SrCa3Zn2 (space group P4mm) by HSE03 → density of states within about 0.4 eV of the Fermi level 0.727 states/eV per atom
ScTiP (space group #129) by DFT (r2SCAN) → calculated band gap 0.00 eV
wurtsalt ZnZrN₂, silicon on the nitrogen site (Si_N) (6-fold site), 1 of 18 replaced by MS-B86bl (remark: doubtful: it includes the strain energy of another functional's geometry) → substitution energy 3.69 eV
MnFeAl₂ (space group #119), (100) surface, t_film = 5.4 Å by DFT (r2SCAN) (remark: doubtful: it includes the strain energy of another functional's geometry) → surface energy 1.94 J/m²
CaCuBN (space group #129) by hybrid DFT (HSE06) → density of states within about 0.4 eV of the Fermi level 0.224 states/eV per atom
W2Mo2Si6GeC9 (space group Cm), far pair by hybrid DFT (HSE06) → density of states within about 0.4 eV of the Fermi level 0.281 states/eV per atom
Hf₂Ti₂C₃N (space group #166), neutral vacancy on the hafnium sublattice (V_Hf), 32 atoms/cell by DFT (r2SCAN) → density of states within about 0.4 eV of the Fermi level 0.241 states/eV per atom
RuRhZnSn (space group F-43m), neutral Sn-on-Rh antisite, 32-atom cell by BEEF-vdW → density of states within about 0.4 eV of the Fermi level 0.359 states/eV per atom
HfPt4In (space group P21/m), neutral In-on-Hf antisite, 24-atom cell, from the pure elements by DFT (PBEsol) → formation energy 2.62 eV
Zn₁₀S₂TeSe₇ (space group #1), two widely spaced dopants by GW (G0W0@r2SCAN) → calculated widest gap near the Fermi level 2.462 eV, calculated gap between filled and empty levels 2.462 eV
ordered Zr₀.₅Ti₀.₅O₂ (space group #113), (100) surface, t_film = 9.4 Å by DFT (LDA) → ionization potential 7.75 eV
K₂Li₂ZrTe₄ (space group #5), antimony on the zirconium site (Sb_Zr), 1 of 4 replaced by DFT (PBEsol) → net spin moment of the cell 0.998 μB, largest spin moment on one atom 0.106 μB